{"compound": "iron(III) tantalate", "space_group": "I-4m2, tetragonal", "system": "-3.6% biaxial strain in (001), no Poisson relaxation", "method": "HSE06", "highest zone-centre vibration of the computed cell [cm⁻¹]": 1071, "energy relative to the unstrained cell [meV/atom]": 57.65, "mean in-plane stress, positive in tension [GPa]": -22.62}
{"compound": "zinc-blende calcium selenide", "method": "PBEsol", "highest zone-centre vibration of the computed cell [cm⁻¹]": 223.8}
{"compound": "Ca2SeF2", "space_group": "I4/mmm, tetragonal", "method": "PBEsol", "remark": "doubtful: it relaxed to a cell whose proportions differ from the given one's by over 8%", "highest zone-centre vibration of the computed cell [cm⁻¹]": 392.9}
{"compound": "BST50", "space_group": "Fm-3m, cubic", "method": "HSE06", "highest zone-centre vibration of the computed cell [cm⁻¹]": 812.0}